Simulation summary

* Ba2SnBiP [P21/m]: r2SCAN+rVV10 electrons per atom (filled shells, Ba 5p) 6.0, band centre from the Fermi level (filled shells, Ba 5p) -13.93 eV, electrons per atom (filled shells, Sn 5s) 1.6, band centre from the Fermi level (filled shells, Sn 5s) -7.35 eV, electrons per atom (filled shells, Sn 5p) 2.8, electrons per atom (filled shells, Bi 6s) 1.8